First-principles data

Calculations on Pt_Hf in rock-salt hafnium mononitride (1 in 16) with r²SCAN yield a DOS within ~0.4 eV of EF of 0.282 states/eV per atom.